Relaxed structures from a DFT study of interstitial Ga near the interface of amorphous Al2O3 on amorphous InGaZn4O7

They can include metastable forms and reference structures, such as a clean host or a free molecule. Learned potentials proposed many of the starting structures, and made any amorphous part.

A periodic cell (Al52Ga12In11O155Zn44, charge +1), relaxed in r2SCAN:
274
Lattice="11 0 0 0 11 0 0 0 25.5228" pbc="T T T"
Al 3.623 1.362 0.042
Zn 3.56 4.394 0.065
Zn 0.547 1.332 0.202
O 5.51 3.892 0.182
O 8.563 7.757 0.187
Al 10.68 4.577 0.367
Zn 2.241 6.978 0.401
Zn 5.088 8.644 0.395
Ga 6.644 0.501 0.526
Zn 10.513 7.904 0.463
O 7.003 9.732 0.593
In 7.558 5.814 0.684
O 3.208 8.854 0.804
Zn 8.609 2.306 1.433
O 2.977 5.597 1.449
O 5.997 7.198 1.44
O 3.941 1.872 1.704
O 10.41 1.546 1.825
O 6.868 1.359 2.134
O 7.743 3.974 2.067
O 0.868 7.59 2.099
In 7.734 8.439 2.131
O 10.838 4.457 2.157
In 5.691 3.181 2.279
Zn 4.456 6.501 2.39
Zn 1.343 5.681 2.59
O 8.672 6.578 2.571
Zn 2.359 8.879 2.631
Zn 10.673 10.874 2.759
Ga 3.034 0.936 3.031
O 9.531 9.328 2.96
O 1.645 10.662 3.017
Zn 0.311 2.752 3.173
O 4.84 4.848 3.318
Zn 10.468 7.645 3.522
In 8.922 4.79 3.644
O 3.773 7.884 3.626
O 6.945 9.588 3.65
O 2.135 2.394 3.806
O 4.376 10.957 3.805
Zn 6.292 0.61 3.856
O 5.472 2.485 4.38
Zn 5.256 8.934 4.403
O 1.928 5.432 4.453
Ga 8.638 9.993 4.611
O 10.168 3.33 4.711
In 3.403 3.807 4.663
O 10.268 0.141 4.772
Zn 5.724 5.705 4.823
O 0.909 8.352 4.848
O 9.934 6.285 5.029
Zn 2.588 7.263 5.074
Zn 1.036 10.303 5.073
O 7.546 4.973 5.283
O 7.66 0.423 5.359
O 6.346 7.36 5.494
Zn 4.253 0.475 5.687
In 0.35 4.788 5.744
O 8.895 8.622 5.826
Zn 9.399 1.548 5.902
Ga 8.108 6.827 5.888
O 4.629 4.623 6.086
O 2.397 0.154 6.16
In 6.421 3.2 6.183
O 5.05 9.724 6.177
O 1.8 3.508 6.616
In 10.74 7.919 6.589
O 3.231 7.67 6.84
Zn 6.62 10.776 6.892
O 5.35 1.42 7.02
Zn 1.473 1.583 6.954
Zn 5.291 8.092 7.15
O 8.167 2.43 7.16
O 0.54 6.113 7.424
Zn 2.778 9.546 7.405
O 10.671 1.424 7.567
O 0.784 9.35 7.59
O 8.707 6.811 7.71
Zn 4.64 5.064 7.968
O 6.205 3.985 8.227
Zn 2.289 6.751 8.231
O 5.613 6.713 8.412
O 6.732 9.638 8.432
Zn 4.2 1.123 8.55
Zn 9.679 2.825 8.526
Ga 1.93 3.741 8.476
Zn 0.033 10.793 8.591
O 2.503 2.019 8.843
Zn 6.959 2.299 8.789
Zn 7.28 5.564 8.813
Zn 10.212 5.682 8.933
O 3.806 10.237 8.926
O 3.056 5.035 9.07
In 8.266 8.426 9.068
O 0.345 3.92 9.368
O 8.756 4.424 9.354
O 9.46 10.054 9.599
O 5.64 1.359 9.919
O 2.423 7.549 9.932
O 8.56 1.993 10.085
Zn 5.67 10.207 10.054
Zn 5.438 7.189 10.248
O 1.099 10.862 10.246
O 10.44 7.069 10.268
O 7.493 7.034 10.399
Ga 8.497 0.274 10.685
In 2.817 9.5 10.672
In 2.106 1.584 10.924
Ga 8.377 3.634 11.099
Zn 3.368 5.01 11.131
Ga 1.076 7.131 11.093
O 4.8 8.783 11.189
Zn 0.31 4.263 11.321
Zn 10.702 9.753 11.251
Ga 5.335 2.415 11.389
O 6.585 3.778 11.449
O 7.106 10.391 11.374
O 3.61 3.085 11.469
O 4.904 5.988 11.669
Zn 8.941 6.895 11.727
O 3.415 0.202 11.824
O 9.546 4.869 11.852
O 1.214 8.726 12.008
O 9.655 0.192 12.136
O 0.635 2.509 12.104
O 1.561 5.597 12.086
O 9.416 8.611 12.57
Zn 6.347 5.251 12.799
Zn 5.246 7.923 12.826
Ga 10.141 1.716 12.951
O 8.545 2.648 13.018
Zn 7.921 9.764 13.029
O 5.538 1.587 13.152
Al 4.031 0.462 13.416
O 7.956 6.167 13.63
Zn 0.046 8.642 13.624
Zn 9.546 5.089 13.8
Ga 7.125 2.243 14.146
Zn 4.325 3.135 14.135
Al 1.459 5.738 14.059
O 2.577 7.294 14.123
O 6.639 8.549 14.102
Zn 1.464 2.611 14.16
Ga 4.184 6.305 14.242
O 10.963 6.793 14.2
O 3.097 1.637 14.259
O 0.18 4.22 14.348
O 2.99 4.637 14.277
O 6.211 3.962 14.397
O 4.216 9.901 14.35
O 10.99 1.349 14.483
O 7.206 10.924 14.591
O 1.239 9.726 14.775
Al 2.776 8.857 14.947
Al 7.636 7.321 14.962
Al 5.84 9.867 15.238
Al 0.336 0.051 15.551
O 7.918 1.985 15.863
O 9.072 7.886 15.891
Al 8.143 0.271 16.048
O 1.368 5.702 16.05
Al 10.871 6.892 15.983
O 9.693 10.462 15.964
Al 5.969 4.757 16.079
O 4.297 5.773 16.09
O 1.688 3.165 16.233
Al 0.128 4.192 16.195
Al 2.999 4.402 16.24
O 6.742 6.437 16.193
O 4.615 3.313 16.25
O 9.888 5.543 16.496
O 5.362 0.236 16.55
O 3.128 8.337 16.602
O 6.326 8.952 16.69
O 7.394 4.231 17.048
Al 9.713 9.061 17.028
O 0.912 0.518 17.065
O 0.313 8.273 17.058
Al 4.885 1.824 17.195
O 10.122 3.146 17.215
Al 1.637 1.974 17.544
Al 8.062 2.656 17.531
Al 8.556 5.407 17.615
Al 3.537 6.548 17.575
Al 6.424 7.505 17.799
O 7.747 10.969 17.762
Al 1.884 8.679 17.854
O 3.313 1.528 17.965
O 3.074 4.804 17.983
Al 6.079 10.274 17.993
O 6.243 2.369 18.254
O 5.06 6.567 18.488
O 7.779 6.656 18.586
O 2.393 7.244 18.686
O 9.505 9.466 18.724
O 8.954 1.915 18.935
O 2.227 10.052 18.862
O 1.198 2.955 18.951
Al 10.315 3.156 19.06
O 9.164 4.598 19.137
O 5.962 8.844 19.085
O 5.112 0.174 19.339
Al 8.979 0.173 19.254
Al 3.344 0.352 19.286
Al 2.54 4.202 19.549
Al 5.785 3.122 19.763
O 3.986 3.128 20.12
O 6.481 4.721 20.099
O 1.131 5.315 20.087
Al 5.212 5.946 20.143
Al 10.005 8.527 20.112
Al 8.184 5.651 20.202
O 0.728 8.434 20.189
O 10.693 0.275 20.296
Al 2.001 6.989 20.386
O 9.34 7.013 20.5
Al 1.191 10.164 20.463
Al 5.043 8.661 20.597
O 7.792 10.884 20.571
O 3.576 5.593 20.659
O 2.465 0.429 20.823
Al 6.128 0.369 20.889
O 10.553 3.055 20.919
O 3.315 8.35 21.011
O 5.937 2.092 21.185
O 5.87 7.185 21.223
Al 0.567 4.387 21.447
Al 10.752 1.468 21.681
O 9.517 9.211 21.678
O 5.313 10.007 21.671
Al 4.279 2.643 21.871
O 2.192 3.783 22.046
O 8.373 5.569 22.061
O 1.831 6.652 22.173
Al 9.032 7.314 22.23
Al 8.425 10.523 22.254
O 0.959 10.082 22.399
O 9.246 1.17 22.549
Al 3.286 5.347 22.54
Al 2.358 0.335 22.617
O 3.976 1.159 22.79
O 4.719 4.103 22.828
Al 2.981 8.085 22.786
O 1.074 1.64 22.944
O 6.85 0.336 23.007
O 10.783 4.818 22.987
O 7.637 7.952 23.04
Al 5.978 7.236 23.122
O 4.214 6.836 23.185
O 10.443 7.51 23.305
O 7.547 3.396 23.415
Al 8.952 4.591 23.371
Al 10.623 9.328 23.415
Al 5.078 10.573 23.406
O 3.267 9.855 23.511
Al 7.899 1.681 23.574
Al 0.819 6.365 23.692
Al 1.645 3.277 23.787
O 8.973 9.974 23.924
Al 6.036 4.229 24.023
O 2.274 5.097 24.107
O 5.751 8.881 24.11
O 6.536 5.89 24.235
O 1.94 7.875 24.258
Al 7.711 8.906 24.58
O 3.034 2.75 24.753
Al 2.123 9.58 25.037
O 5.053 0.421 25.097
O 0.402 3.165 25.124
O 0.299 9.549 25.128
O 9.071 4.731 25.15
O 8.012 1.482 25.294
O 2.177 0.337 25.5
O 0.337 6.145 25.452

A periodic cell (Al52Ga12In11O155Zn44, charge +3), relaxed in r2SCAN:
274
Lattice="11 0 0 0 11 0 0 0 25.5228" pbc="T T T"
O 2.188 0.305 0.024
Al 3.627 1.342 0.037
Zn 3.571 4.366 0.056
Zn 0.56 1.318 0.19
O 5.526 3.893 0.166
O 8.564 7.737 0.203
Zn 2.311 6.902 0.3
Al 10.681 4.575 0.357
Zn 10.532 7.892 0.436
Zn 5.099 8.641 0.392
Ga 6.656 0.494 0.507
In 7.547 5.815 0.642
O 7.009 9.722 0.604
O 3.211 8.803 0.787
Zn 8.626 2.327 1.39
O 2.999 5.583 1.456
O 6.03 7.197 1.451
O 3.964 1.89 1.694
O 10.427 1.572 1.835
O 6.886 1.372 2.115
O 7.769 4.008 2.059
O 0.853 7.612 2.115
In 7.748 8.455 2.149
In 5.721 3.199 2.246
O 10.843 4.479 2.158
Zn 4.468 6.521 2.373
Zn 1.345 5.723 2.562
Zn 2.358 8.871 2.598
O 8.738 6.645 2.662
Zn 10.675 10.91 2.767
Ga 3.06 0.961 3.012
O 9.534 9.377 3.024
O 1.672 10.684 3.015
Zn 0.34 2.788 3.169
O 4.914 4.886 3.316
Zn 10.469 7.667 3.514
In 8.954 4.817 3.639
O 3.802 7.904 3.628
O 6.962 9.574 3.717
Zn 6.332 0.606 3.819
O 2.167 2.413 3.832
O 4.399 10.976 3.812
O 5.471 2.495 4.373
O 1.947 5.476 4.449
Zn 5.23 8.992 4.423
In 3.447 3.871 4.596
O 10.217 3.394 4.73
Ga 8.68 10.022 4.662
O 10.318 0.186 4.817
Zn 5.786 5.77 4.819
O 0.999 8.432 4.861
Zn 1.133 10.399 5.005
O 9.965 6.379 5.125
Zn 2.652 7.285 5.091
O 7.59 5.009 5.298
O 7.682 0.465 5.365
O 6.408 7.387 5.61
Zn 4.28 0.563 5.66
In 0.386 4.862 5.762
Zn 9.447 1.598 5.913
Ga 8.192 6.889 5.92
O 8.951 8.711 5.971
In 6.45 3.226 6.121
O 4.634 4.696 6.058
O 2.43 0.222 6.21
O 4.977 9.74 6.232
In 10.867 8.045 6.582
O 1.796 3.584 6.692
Zn 6.608 10.775 6.836
Zn 1.476 1.666 6.942
O 3.321 7.654 6.878
O 5.392 1.442 7.025
O 8.232 2.524 7.149
Zn 5.372 8.081 7.206
Zn 2.934 9.591 7.359
O 0.574 6.209 7.467
O 10.708 1.445 7.63
O 8.642 6.831 7.817
O 0.935 9.314 7.787
Zn 4.613 5.112 7.931
O 6.171 3.984 8.146
Zn 2.305 6.852 8.28
O 6.762 9.624 8.386
Zn 4.192 1.273 8.522
Ga 1.943 3.83 8.534
Zn 9.729 2.88 8.552
Zn 7.29 5.496 8.574
O 5.66 6.706 8.586
Zn 0.109 10.822 8.635
Zn 7.016 2.337 8.725
O 2.532 2.123 8.94
Zn 10.235 5.748 8.923
O 3.915 10.318 8.978
In 8.344 8.512 9.08
O 3.101 5.11 9.153
O 0.352 4.023 9.418
O 8.746 4.525 9.375
O 9.504 10.142 9.737
O 5.671 1.496 9.88
Zn 5.716 10.43 9.866
O 2.58 7.647 9.992
O 8.584 2.064 10.089
O 10.478 7.137 10.29
O 1.158 10.983 10.318
Zn 5.415 7.2 10.371
In 2.865 9.633 10.684
Ga 8.55 0.393 10.806
O 7.454 7.555 10.766
In 2.153 1.71 11.016
Ga 8.395 3.709 11.092
Ga 1.143 7.248 11.054
Zn 3.415 5.062 11.202
O 6.576 3.949 11.346
O 7.036 10.555 11.33
Ga 5.417 2.487 11.395
Zn 0.375 4.412 11.37
Zn 10.801 9.972 11.367
O 4.814 8.731 11.505
O 3.71 3.182 11.574
Zn 9.064 6.936 11.743
O 3.539 0.306 11.786
O 9.578 4.952 11.873
O 1.245 8.812 12.025
O 1.7 5.756 12.082
O 4.892 6.118 12.059
Zn 6.876 8.863 12.144
O 0.681 2.67 12.15
O 9.68 0.39 12.3
O 9.486 8.698 12.669
Zn 6.514 5.271 12.802
O 8.415 2.656 12.879
Ga 4.581 7.679 13.045
O 5.64 1.631 13.14
Ga 10.162 2.1 13.177
Al 4.132 0.528 13.4
O 7.992 6.301 13.589
Zn 8.742 10.191 13.555
Zn 0.152 8.541 13.671
Zn 9.624 5.301 13.84
O 2.99 7.526 13.923
Al 1.956 6.003 14.05
O 6.187 8.244 13.979
Ga 7.09 2.461 14.14
Zn 4.293 3.242 14.055
Zn 1.575 2.649 14.172
O 2.704 4.388 14.22
O 0.201 6.666 14.222
O 3.18 1.623 14.279
O 6.165 4.091 14.341
O 4.214 9.963 14.32
O 0.179 1.226 14.378
O 10.481 3.728 14.402
O 7.241 10.566 14.635
O 1.245 9.66 14.828
Al 7.516 7.333 14.976
Al 2.842 8.963 15.013
Al 5.747 9.798 15.272
Al 0.349 0.017 15.56
O 7.758 1.889 15.777
O 8.981 7.88 15.797
O 9.655 10.428 15.853
O 4.291 5.685 15.99
O 1.781 5.964 15.956
Al 8.056 0.2 16.071
O 4.572 3.235 16.138
Al 10.749 3.777 16.129
Al 5.859 4.786 16.069
Al 0.183 6.708 16.065
O 1.471 3.219 16.246
Al 2.944 4.401 16.153
O 6.722 6.396 16.181
O 5.353 0.171 16.525
O 10.083 5.432 16.57
O 3.156 8.418 16.62
O 6.333 8.877 16.649
O 7.384 4.187 16.962
O 0.31 8.205 17.031
Al 9.7 8.973 16.954
O 0.822 0.535 17.082
Al 4.827 1.787 17.116
O 9.812 2.891 17.247
Al 3.504 6.449 17.443
Al 1.593 1.974 17.549
Al 7.943 2.579 17.552
Al 8.568 5.345 17.576
Al 6.392 7.434 17.782
O 7.709 10.968 17.768
O 3.268 1.504 17.916
O 3.037 4.695 17.927
Al 1.887 8.638 17.885
Al 6.05 10.227 17.999
O 6.157 2.351 18.196
O 5.022 6.495 18.427
O 7.779 6.602 18.53
O 2.393 7.159 18.623
O 9.488 9.44 18.65
O 2.209 10.048 18.838
O 1.071 2.925 18.925
O 5.925 8.785 19.044
O 8.767 1.891 19.089
Al 10.187 3.058 19.133
O 9.155 4.562 19.113
O 5.089 0.135 19.32
Al 8.945 0.136 19.281
Al 3.324 0.346 19.271
Al 2.496 4.169 19.506
Al 5.732 3.087 19.733
O 3.929 3.08 20.098
O 6.453 4.681 20.057
O 1.114 5.275 20.075
Al 5.182 5.911 20.095
O 0.721 8.406 20.098
Al 9.989 8.5 20.057
Al 8.164 5.619 20.172
O 10.662 0.252 20.268
Al 2.007 6.937 20.344
Al 1.171 10.141 20.432
O 9.307 6.997 20.457
O 3.553 5.56 20.632
Al 5.019 8.628 20.572
O 7.745 10.776 20.565
O 2.436 0.425 20.8
Al 6.104 0.335 20.893
O 10.519 3.018 20.96
O 3.287 8.322 20.967
O 5.898 2.06 21.154
O 5.85 7.149 21.183
Al 0.558 4.353 21.442
O 9.526 9.178 21.646
Al 10.736 1.418 21.692
O 5.278 9.968 21.66
Al 4.243 2.62 21.857
O 8.373 5.542 22.033
O 2.179 3.751 22.055
O 1.815 6.628 22.145
Al 9.021 7.294 22.194
Al 8.397 10.46 22.242
O 0.951 10.048 22.356
O 9.221 1.109 22.525
Al 3.278 5.329 22.52
Al 2.346 0.307 22.594
Al 2.956 8.069 22.748
O 3.959 1.134 22.783
O 4.708 4.081 22.808
O 6.824 0.311 22.987
O 1.058 1.598 22.96
O 10.784 4.801 22.985
O 7.626 7.938 23.01
Al 5.966 7.221 23.087
O 4.2 6.832 23.155
Al 8.951 4.571 23.35
O 10.423 7.484 23.291
O 7.547 3.374 23.396
Al 10.615 9.302 23.387
Al 5.063 10.55 23.397
Al 7.888 1.653 23.544
O 3.25 9.838 23.501
Al 0.801 6.348 23.665
Al 1.638 3.256 23.787
O 8.962 9.933 23.91
Al 6.036 4.213 23.989
O 2.283 5.091 24.106
O 5.756 8.863 24.11
O 6.525 5.879 24.207
O 1.923 7.862 24.227
Al 7.703 8.873 24.572
O 3.025 2.727 24.753
Al 2.122 9.557 25.029
O 5.054 0.399 25.097
O 0.4 3.155 25.128
O 9.07 4.726 25.137
O 0.297 9.542 25.101
O 8.02 1.47 25.271
O 0.353 6.139 25.447

A periodic cell (Al52Ga12In11O155Zn44, charge +2, net moment 1 μB), relaxed in r2SCAN:
274
Lattice="11 0 0 0 11 0 0 0 25.5228" pbc="T T T"
Al 3.636 1.341 0.045
Zn 3.582 4.386 0.064
Zn 0.567 1.325 0.206
O 5.517 3.855 0.161
O 8.575 7.745 0.191
Al 10.692 4.566 0.362
Zn 2.264 6.951 0.364
Zn 5.103 8.626 0.391
Ga 6.653 0.482 0.531
Zn 10.526 7.879 0.456
O 7.015 9.713 0.599
In 7.572 5.806 0.671
O 3.217 8.83 0.791
Zn 8.62 2.287 1.429
O 2.986 5.595 1.444
O 6.007 7.189 1.449
O 3.971 1.814 1.717
O 10.422 1.526 1.824
O 7.747 3.967 2.042
O 6.885 1.334 2.139
O 0.865 7.585 2.11
In 7.735 8.432 2.147
O 10.844 4.446 2.151
In 5.705 3.161 2.26
Zn 4.455 6.51 2.394
Zn 1.346 5.673 2.574
O 8.685 6.57 2.57
Zn 2.37 8.862 2.607
Zn 10.652 10.863 2.768
O 9.522 9.314 3.018
O 1.663 10.652 3.009
Ga 3.067 0.918 3.062
Zn 0.318 2.742 3.171
O 4.824 4.826 3.284
Zn 10.463 7.625 3.516
In 8.918 4.777 3.626
O 3.787 7.898 3.65
O 6.955 9.573 3.694
O 2.141 2.367 3.821
Zn 6.309 0.62 3.88
O 4.384 10.933 3.902
O 5.503 2.482 4.364
O 1.901 5.439 4.457
Zn 5.265 8.958 4.453
O 10.153 3.325 4.699
In 3.387 3.814 4.65
Zn 5.756 5.663 4.745
Ga 8.638 9.98 4.665
O 10.282 0.129 4.8
O 0.906 8.394 4.871
Zn 2.557 7.263 5.049
Zn 1.092 10.354 4.994
O 9.882 6.34 5.064
O 7.553 4.955 5.281
O 7.677 0.437 5.386
O 6.328 7.308 5.503
In 0.306 4.803 5.742
Zn 4.263 0.398 5.782
Zn 9.405 1.565 5.899
Ga 8.102 6.803 5.923
O 8.829 8.658 5.987
O 4.638 4.639 6.052
O 2.378 0.125 6.226
In 6.429 3.202 6.155
O 5.178 9.676 6.329
O 1.743 3.508 6.625
In 10.743 8.019 6.587
O 3.186 7.678 6.841
O 5.353 1.437 7.044
Zn 1.439 1.595 6.971
Zn 5.168 7.868 7.035
Zn 6.677 10.828 6.959
O 8.181 2.473 7.169
O 0.417 6.157 7.423
Zn 2.764 9.552 7.459
O 10.649 1.356 7.614
O 8.474 6.757 7.825
O 0.842 9.197 7.846
Zn 4.559 4.998 7.94
O 6.131 3.95 8.226
Zn 2.132 6.792 8.203
Zn 4.177 1.225 8.55
Ga 1.884 3.808 8.477
Zn 9.656 2.796 8.55
O 5.543 6.722 8.573
Zn 0.016 10.742 8.629
Zn 6.934 2.268 8.759
Zn 7.159 5.497 8.823
O 7.054 10.255 8.784
O 2.498 2.101 8.88
Zn 10.13 5.677 8.899
O 2.98 5.151 8.966
O 3.767 10.325 8.963
In 8.059 8.432 9.055
O 0.281 3.918 9.373
O 8.679 4.441 9.423
O 9.501 9.878 9.682
O 5.602 1.41 9.985
O 2.573 7.593 9.951
O 8.479 1.927 10.087
Zn 4.541 7.25 10.074
Zn 5.53 10.338 10.085
O 10.58 6.936 10.316
O 1.062 10.959 10.324
Ga 8.316 0.12 10.478
O 7.415 7.324 10.747
In 2.753 9.65 10.729
In 2.102 1.692 10.926
Ga 8.375 3.602 11.114
Ga 1.2 7.143 11.104
O 4.729 8.81 11.141
Zn 0.265 4.377 11.294
Zn 10.69 9.78 11.277
Ga 5.361 2.469 11.437
O 6.567 3.883 11.439
O 3.648 3.132 11.541
O 7.044 10.272 11.547
Zn 9.089 6.943 11.671
O 3.455 0.322 11.833
O 9.501 4.914 11.907
O 1.223 8.748 12.001
O 9.544 0.228 12.074
O 0.627 2.615 12.101
Zn 3.415 4.921 12.063
Zn 6.357 8.372 12.07
O 1.575 5.66 12.196
O 4.884 6.074 12.562
O 9.461 8.625 12.653
Zn 6.649 5.277 12.796
Ga 10.151 1.736 12.875
O 8.543 2.663 12.956
Zn 8.266 10.06 13.106
O 5.613 1.631 13.216
Al 4.051 0.535 13.444
O 8.026 6.292 13.721
Zn 0.072 8.684 13.671
Zn 9.668 5.324 13.825
O 2.822 7.425 14.04
Ga 7.163 2.425 14.137
Zn 1.497 2.72 14.104
Al 1.625 5.86 14.12
Zn 4.388 3.147 14.21
O 2.884 4.49 14.205
Ga 4.553 6.828 14.22
O 6.037 8.084 14.199
O 3.112 1.683 14.304
O 0.116 6.88 14.334
O 10.996 1.415 14.427
O 6.259 4.06 14.399
O 0.146 4.308 14.432
O 4.157 10.008 14.377
O 7.218 10.439 14.66
O 1.229 9.802 14.751
Al 2.766 8.977 14.934
Al 7.565 7.359 15.068
Al 5.686 9.76 15.302
Al 0.318 0.127 15.527
O 7.801 1.834 15.783
O 4.395 5.84 15.863
Al 8.065 0.124 16.038
O 1.701 5.887 16.023
O 8.961 7.939 15.961
O 9.706 10.486 15.952
Al 2.99 4.449 16.147
Al 6.011 4.749 16.107
Al 0.158 6.832 16.121
O 4.658 3.34 16.241
Al 10.997 4.017 16.182
O 1.638 3.226 16.252
O 6.8 6.379 16.282
O 5.386 0.201 16.55
O 3.151 8.41 16.568
O 10.116 5.553 16.684
O 6.234 8.865 16.722
O 0.94 0.554 17.028
O 7.499 4.174 16.967
Al 9.744 9.065 17.019
O 0.365 8.315 17.059
Al 4.921 1.813 17.172
O 9.969 3.02 17.158
Al 1.691 1.983 17.524
Al 8.094 2.575 17.48
Al 3.542 6.571 17.457
Al 8.611 5.378 17.626
O 7.744 10.896 17.763
O 3.352 1.536 17.946
O 3.158 4.812 17.89
Al 6.456 7.468 17.858
Al 1.933 8.718 17.874
Al 6.075 10.233 18.027
O 6.271 2.363 18.217
O 5.06 6.53 18.425
O 7.806 6.599 18.62
O 2.433 7.242 18.636
O 9.541 9.442 18.723
O 8.935 1.861 18.95
O 1.176 2.979 18.881
O 2.257 10.094 18.86
Al 10.294 3.089 19.076
O 9.192 4.545 19.141
O 6 8.807 19.12
Al 8.994 0.127 19.273
O 5.135 0.158 19.346
Al 3.376 0.384 19.306
Al 2.581 4.23 19.47
Al 5.801 3.097 19.743
O 1.175 5.3 20.05
O 3.989 3.119 20.07
O 6.496 4.694 20.069
Al 5.231 5.926 20.102
O 0.774 8.431 20.149
Al 10.045 8.492 20.107
Al 8.218 5.61 20.21
O 10.709 0.262 20.292
Al 2.048 6.976 20.356
O 9.397 6.97 20.498
Al 1.211 10.167 20.464
O 3.594 5.584 20.616
Al 5.064 8.638 20.617
O 7.797 10.844 20.575
O 2.475 0.447 20.829
Al 6.148 0.358 20.93
O 10.597 3.021 20.909
O 3.33 8.335 20.99
O 5.923 2.083 21.17
O 5.883 7.149 21.208
Al 0.62 4.361 21.418
Al 10.773 1.442 21.693
O 9.541 9.184 21.665
O 5.312 9.99 21.679
Al 4.248 2.648 21.851
O 2.241 3.75 22.04
O 8.387 5.545 22.057
O 1.851 6.629 22.145
Al 9.051 7.291 22.222
Al 8.443 10.494 22.25
O 0.973 10.073 22.39
O 9.26 1.145 22.542
Al 3.311 5.336 22.525
Al 2.373 0.33 22.628
O 3.986 1.159 22.79
O 4.739 4.099 22.803
Al 2.992 8.073 22.77
O 6.857 0.327 22.98
O 1.087 1.629 22.953
O 10.817 4.792 22.956
O 7.652 7.931 23.029
Al 5.995 7.212 23.115
O 4.228 6.83 23.165
O 10.46 7.488 23.297
O 7.57 3.376 23.403
Al 8.982 4.564 23.358
Al 10.639 9.306 23.412
Al 5.084 10.557 23.411
O 3.28 9.841 23.502
Al 7.914 1.661 23.569
Al 0.837 6.344 23.672
Al 1.662 3.267 23.791
O 8.984 9.95 23.915
Al 6.053 4.206 24.007
O 2.296 5.087 24.092
O 5.772 8.864 24.107
O 6.539 5.871 24.233
O 1.951 7.861 24.233
Al 7.723 8.883 24.579
O 3.038 2.737 24.774
Al 2.133 9.562 25.027
O 5.065 0.4 25.094
O 0.411 3.155 25.119
O 9.092 4.729 25.131
O 0.311 9.524 25.121
O 8.018 1.46 25.289
O 0.361 6.13 25.44
O 2.188 0.318 25.482
